## the reaction cyclo[CH2CH2CHCHCH]* → CpH* + H* on Mo(321)
rev-vdW-DF2 results
remark: this method missed its lab check
activation energy (E_a) relative to the adsorbed reactant state: 0.31 eV

## surface dissociation step CH₃C(O)CHCCH* + * → CH₃CCHCCH* + O* on Al/Ir-terminated IrAl(110)
harmonic transition-state theory on optB88-vdW//rev-vdW-DF2 results
remark: the same calculation in rev-vdW-DF2 missed its lab check on barriers
log₁₀ of the forward rate constant k_f (s⁻¹) at 200 °C: 1.7
log₁₀ of the forward rate constant k_f (s⁻¹) at 300 °C: 3.6
log₁₀ of the forward rate constant k_f (s⁻¹) at 400 °C: 4.9
common logarithm of the rate constant of the back reaction in s⁻¹ per site, at 300 °C and unit coverages: 3.7

## bare (1̄11) surface of monoclinic HfO₂, surface Hf atom (bonded to 6 O, and to F of the adsorbate; 1.0 Å below the adsorbate-free surface's top heavy atom; one of 3 alike) beside reacted NF3 (split into NO (with O from the slab, with no bond to the surface) and 3 × F (on Hf)), areal coverage of 0.76 per square nanometer
HSE06 ΔSCF on r2SCAN+rVV10 geometries results
remark: its lab check passed, but had no case like this; other products may be lower; less sure for a transition metal in a compound
Hf 4f7/2 binding energy shift relative to the substrate peak: 0.17 eV

## bare Ru(0001) versus hydroxylated monoclinic ZrO₂(1̄11), with 4.5 bridging OH per nm², initial uptake of bis(ethylcyclopentadienyl)ruthenium after the inhibitor aniline (100 Pa; a full layer wherever it stays), precursor pressure at the surface 10 Pa
transition-state theory on optB88-vdW//r2SCAN+rVV10 (no better than guessing on published processes) results
remark: r2SCAN+rVV10 missed its lab check on sticking probabilities; first steps on ideal surfaces, not a film's selectivity; this approach missed its lab check on selectivity; uptake on Ru(0001) may be too high
log10 of the Ru(0001)/ZrO₂ uptake rate ratio at 150 °C: 13.5

## dissociation of adsorbed CH₃C(CH)OH into adsorbed CH₃C(CH)O and H on Ru(101̄5)
harmonic transition-state theory on optB88-vdW//rev-vdW-DF2 results
remark: the same calculation in rev-vdW-DF2 missed its lab check on barriers
log₁₀ of the forward rate constant k_f (s⁻¹) at 200 °C: 10.0
log₁₀ of the forward rate constant k_f (s⁻¹) at 300 °C: 10.6
log₁₀ of the forward rate constant k_f (s⁻¹) at 400 °C: 11.1
common logarithm of the rate constant of the back reaction in s⁻¹ per site, at 300 °C and unit coverages: 3.3

## Al₂O₃ in its bulk form [R-3c], etch reaction 1/2 Al2O3(s) + 3 Hdmae(g) → Al(dmae)3(g) + 1.5 H2O(g) (dmae = 2-dimethylaminoethoxide)
RPBE//r2SCAN+rVV10 results
remark: only r2SCAN+rVV10 has a lab check's verdict
energy change of the overall reaction per etched atom: 0.80 eV

## β-Si₃N₄(0001) with 6.0 × 10¹⁴ OH/cm² and 6.0 × 10¹⁴ NH/cm², etch step (*N)2SiF2 + HF(g) → (*N)SiF3 + *NH (HF breaking the Si-N back bond; once the site has reacted with 1 HF; the site also has a dative bond to *NH2), lateral cell size: 1.50 nm²
r2SCAN+rVV10 results
remark: the surface is metastable, as it has a lower form
Si–F distance of the newly created bond at the product geometry: 1.70 angstrom
N–H distance of the newly created bond at the product geometry: 1.02 angstrom

## Si(100)-(2×1):F with one F per dimer atom, etch step F2(g) → F (on a further Si and a further Si) + F (on the site's neighbour Si), with the surface's Si-Si parted (the first reaction of F2 near the Si-Si dimer bond of (*O)2(*SiF)SiF; O inserted in two of its back bonds), lateral cell size: 1.18 nm²
RPBE//r2SCAN+rVV10 results
remark: not checked against measurements
adsorption energy E_ads before reaction (negative = exothermic): 0.15 eV
energy change on forming the product from the separated reactants: -5.60 eV

## CH₂OH_ads → HCHO_ads + H_ads on silicon-terminated tetragonal WSi₂(112)
rev-vdW-DF2 results
remark: not checked against measurements
reaction energy for separately adsorbed reactants and products: -0.70 eV

## diamond-cubic Ge [Fd3̄m], As interstitial (Asᵢ), most stable configuration on the diffusion path
HSE06 results
remark: a rival form or path lies close; the same calculation in r2SCAN missed its lab check
P_min (q = +1, E_F at VBM), lowest principal value of the elastic dipole tensor P_ij (P > 0 for expansion): 10.0 eV
intermediate principal value of the elastic dipole tensor (positive = expansive) for charge state +1, Fermi level at the VBM: 10.8 eV
highest elastic dipole principal value for the defect with charge +1, Fermi level at the top of the valence band (expansion positive): 20.2 eV

## adsorbed CH₃CNHCH₃ on the Ni-terminated (100) surface of δ-Ni₂Si (axis convention b < a < c)
r2SCAN+rVV10//rev-vdW-DF2 results
remark: the same calculation in rev-vdW-DF2 missed its lab check
ΔE_f (vs. CH₄(g), NH₃(g), H₂(g)): 2.45 eV

## Ca–Zn pair (neutral atoms, isolated), state: lowest found, energy reference: free atoms
scalar-relativistic PBE0 results
remark: not checked against measurements
interatomic potential at 0.5 Å: 1115.8 eV
interatomic potential at 0.6 Å: 587.3 eV
interatomic potential at 0.7 Å: 334.8 eV
interatomic potential at 0.8 Å: 205.5 eV
interatomic potential at 0.9 Å: 132.6 eV
interatomic potential at 1 Å: 87.44 eV

## methylated amorphous SiO2 (a model of SiOCH), with 2.8 Si-CH3 and 1.4 OH per nm², reaction O-H* + Si(OH)(OtBu)3 → O-Si(OtBu)3* + H2O (Si(OH)(OtBu)3 = tris(tert-butoxy)(hydroxy)silane), 1.45 nm² cell
r2SCAN+rVV10 results
remark: one patch of a glass that a learned potential made; the slab may have a lower form
d_TS(H–O) of the bond formed in the reaction: 0.99 angstrom
d_TS(Si–O) of the bond formed in the reaction: 2.50 angstrom
d_TS(O–H) of the bond cleaved in the reaction: 1.99 angstrom
d_TS(Si–O) of the bond cleaved in the reaction: 1.76 angstrom
lower limit on the imaginary-mode wavenumber at the TS: 108 cm-1

## AlRu [Pm3̄m], [110] tensile deformation with full transverse and shear relaxation
PBEsol results
remark: the same calculation in r2SCAN missed its lab check; in r2SCAN an instability sets in before the peak
ideal tensile strength (ITS, first local maximum in true stress): 38.1 GPa

## wurtzite Ga₀.₇₅Sc₀.₂₅N alloyed with Lu at 8.33% of the cation sites, cell relaxed to zero stress, single Ga₃₂Sc₁₂Lu₄N₄₈ SQS, lowest-energy polarization inversion path found with no imposed uniformity, 48 f.u.
r2SCAN results
remark: not checked against measurements
polarisation switching barrier: 78.0 meV per formula unit

## the gas-phase silylation Mo(N(CH3)2)4 + SiH4 → Mo(N(CH3)2)3(SiH3) + HN(CH3)2
ωB97X-D3(BJ) results
remark: a ground state's spin is unsure
r(Mo–Si) for the bond formed in the first product: 2.48 angstrom
Mayer bond order (MBO) of the newly formed Mo–Si bond in the first product: 0.99
Hirshfeld charge of Mo in the first product: 0.58 e

## amorphous InGaZnO4, O atom (of a hydroxyl; neighbours Zn at 1.94 Å (which has 4 O), In at 2.14 Å (6 O), Zn at 2.14 Å (5 O); H at 0.986 Å; 0.99 Å from the defect) at interstitial H (charge +1; as a hydroxyl; nearest metals In at 2.4 Å, Zn at 2.5 Å, Zn at 2.6 Å, In at 2.6 Å and Ga at 2.7 Å)
r2SCAN results
remark: such values missed their lab check; a learned potential made the glass
C_Q(¹⁷O): -4.73 MHz
quadrupole asymmetry parameter η: 0.81

## gas-phase dissociative electron attachment e⁻ + MeNH2 → CH3⁻ + NH2, parent molecule: methylamine
r2SCAN-D4//ωB97X-D3(BJ) results
remark: not checked against measurements
0 K thermochemical limit for the reaction: 3.36 eV

## reaction SiH* → H* + Si* on Si-terminated hexagonal MoSi2(10-11)
rev-vdW-DF2 results
remark: this method missed its lab check
activation energy (E_a) relative to the adsorbed reactant state: 0.60 eV

## a-In-Ga-Zn-O (In:Ga:Zn = 1:2:1) containing an H_i defect, number of atoms: 171, sample index: 4
r2SCAN + transition-state theory results
remark: a learned potential made the glass; the activation energy is too high, to judge by measurements
activation energy E_a for diffusion of the defect with charge +1 between 100 and 400 °C: 1.46 eV
log10 D_0 (cm²/s), q = +1, 100–400 °C: -1.4

## thermal ALD of CuAl2 on Al-terminated θ-CuAl2(001) from [Cu(iPr-amd)]2, then AlH3(N(CH3)3), doses: 10 Pa for 2 s then 100 Pa for 10 s, with 5 s purges, iPr-amd: N,N'-diisopropylacetamidinate
a mean-field microkinetic model on RPBE//rev-vdW-DF2 (worse than guessing on published processes) results
remark: this model missed its lab check; the precursor already loosens a ligand as it lands; the model has no sink for the precursor's carbon, so any that stays limits growth; saturation is unsure, as dense layers rebuild the surface; no growth of CuAl2, with solid AlN favoured; that may be false, as this functional puts deposition too far uphill; the co-reactant alone keeps depositing its own metal; a gap in growth may be false, as a full layer can jam in the model
net GPC (Al, 200 °C): 0.00 atoms/nm²
net GPC (Cu, 200 °C): 0.00 atoms/nm²
net GPC (Al, 300 °C): 0.00 atoms/nm²
net GPC (Cu, 300 °C): 0.00 atoms/nm²
net GPC (Al, 400 °C): 0.00 atoms/nm²
net GPC (Cu, 400 °C): 0.00 atoms/nm²

## Ti2N [P42/mnm], C migration by the interstitial mechanism, at rest C takes a site of N and pushes that atom out, at the highest saddle for diffusion along [001], C next to 4 Ti
r2SCAN results
energy ħω of the lower of the two C modes transverse to the diffusion path (frozen lattice): 86 meV
energy ħω of the higher of the two C modes transverse to the diffusion path (frozen lattice): 86 meV

## excess Na atom in non-crystalline Ga₂O₃, defect charge +1, energetically preferred site of each cell, arithmetic mean over cells
r2SCAN results
remark: this method missed its lab check; a learned potential made the glass
nearest-neighbor distance of Na: 2.21 angstrom

## a proton bound to O at the 180° domain wall on (010) in polar orthorhombic (Pca21) ZrO2, with the tetragonal pattern kept and the polar layers in register, charge +1, defect at (0.25, 0.25, 0.25) of the non-polar parent's cell, 4-fold O site, one defect per 54 Å² of wall, wall moving with oxygen staying in its cation tetrahedron
HSE06 on r2SCAN+rVV10 geometries results
remark: not checked against measurements
barrier to domain-wall motion in the defect-free reference, same wall area: 0.041 eV